Simulation summary

## cubic Ba₂ZrFeO₆ (Fm-3m)
PET-OMat-S (machine-learned potential) results
shear modulus (Hill average): 31.27 GPa
Young's modulus (Hill average): 84.76 GPa
elastic constant C11: 104.1 GPa
elastic constant C12: 94.23 GPa
elastic constant C44: 81.99 GPa
Poisson's ratio (Hill average): 0.355

## hexagonal Ti₄AuSiN₂ (P-6m2)
PET-OMat-S (machine-learned potential) results
bulk modulus: 170 GPa

## tetragonal CaCuO₂ (P4/mmm), +2% uniaxial strain along [100], other dimensions held
rev-vdW-DF2 results
lowest optical phonon at the zone centre (negative if imaginary): 81.67 cm⁻¹

## monoclinic Zr₃Ti₆CN₂ (C2/m)
PBEsol results
lowest optical phonon at the zone centre (negative if imaginary): 117.9 cm⁻¹

## TaTi3Mo4 (Pmmm)
WC results
density of states within about 0.2 eV of the Fermi level: 1.500 states/eV per atom

## hexagonal YW₂B₆ (P6/mmm)
OFR2 results
formation energy: -0.3 eV per atom

## monoclinic La₄N₂Te₃ (C2/c), on the lattice of La4N2Se3
rev-vdW-DF2 results
calculated smallest direct gap: 1.054 eV

## rhombohedral calcium zirconium oxide (R-3c)
MACE-MPA-0+D3(BJ) (machine-learned potential) results
remark: without LO-TO splitting
highest zone-center phonon frequency: 762 cm⁻¹

## monoclinic ordered Rb₀.₅K₀.₅O (C2/c)
mBJ results
calculated smallest direct gap: 5.523 eV

## CaLu2SnO6 (R3)
r2SCAN+D3(BJ) results
lowest optical phonon at the zone centre (negative if imaginary): 122.5 cm⁻¹
mean electronic relative permittivity: 3.807
long-wavelength refractive index (mean over directions): 1.951
birefringence (extraordinary less ordinary index): -0.054

## LiInP (P-3m1)
PET-OMat-S (machine-learned potential) results
lowest optical phonon at the zone centre (negative if imaginary): 55.73 cm⁻¹

## monoclinic Fe₄CoNiB₄ (C2/m)
MGGAC results
net magnetic moment: 1.2 μB per atom

## rhombohedral V₂Zn₂C (R-3m)
rMS-RPBEl results
density of states within about 0.2 eV of the Fermi level: 0.567 states/eV per atom

## orthorhombic YAuAl₂ (Cmcm)
SevenNet-l3i5 (machine-learned potential) results
formation energy: -0.7 eV per atom

## monoclinic Ba₄PI₄Br (C2/m), +0.8% biaxial strain in the (100) plane
PBEsol results
static dielectric constant: 10

## rhombohedral V₄Pt (R-3m)
PBEsol+DMFT results
largest lasting moment of a d shell in the paramagnet: 0.286 μB
largest instantaneous moment of a d shell: 1.911 μB
mass enhancement of the quasiparticles: 1.304

## GaAl4N5 (I-4)
TPSSh results
calculated band gap: 4.1 eV

## rhombohedral InGa₃Al₃Sb₇ (R3m)
PBEsol results
remark: without LO-TO splitting
highest zone-center phonon frequency: 321 cm⁻¹

## trigonal TiW₃S₅Te₃ (P3m1)
HSE06+D3(BJ) results
remark: without LO-TO splitting
highest zone-center phonon frequency: 453 cm⁻¹

## orthorhombic Pb₃CdTe₄ (Cmmm)
GFN1-xTB (tight binding) results
shear modulus (Hill average): 34.80 GPa
Young's modulus (Hill average): 90.89 GPa
Poisson's ratio (Hill average): 0.306
longitudinal speed of sound in a polycrystal: 3.788 km/s
transverse speed of sound in a polycrystal: 2.003 km/s
elastic Debye temperature: 215.1 K

## Ga2AlN2Sb (Cm)
HSE12s results
calculated band gap: 0.0 eV

## hexagonal Ba₂LiAuAs₂ (P-6m2), -2% biaxial strain in the (10-10) plane
HSE06 results
volume: 26 Å³ per atom

## orthorhombic ZrTiW₂N₂ (Amm2)
HSE06 results
formation energy: -0.7 eV per atom

## trigonal lanthanum yttrium oxide (P-3m1), at 5 GPa
HSE06 results
calculated smallest direct gap: 5.496 eV